DFT results

## trigonal Pt2AuAg3 in P-3m1
r2SCAN meta-GGA results
cell volume per atom: 16.4 Å³ per atom

## cubic BeTe (beryllium telluride) in F-43m
r2SCAN meta-GGA results
cell volume per atom: 22.6 Å³ per atom

## monoclinic La3YTe4O4 in C2
SevenNet-0 (machine-learned potential) results
cell volume per atom: 23.3 Å³ per atom

## orthorhombic ordered Mg0.5Cd0.5S in Pmc21
r2SCAN meta-GGA results
cell volume per atom: 24.0 Å³ per atom